Computed values

Q: What does LAK on r2SCAN geometries give for an In atom (bonded to 6 O; 2.70 Å from the defect) at interstitial H (charge +1; as a hydroxyl; nearest metals In at 2.5 Å, In at 2.7 Å, Ga at 2.7 Å, Ga at 2.9 Å and In at 3.1 Å) in InGaZnO$_4$ in the amorphous state (remark: such values missed their lab check, which had only other elements; a learned potential made the glass)?
A: The quadrupole coupling C_Q of ¹¹⁵In is -99 MHz.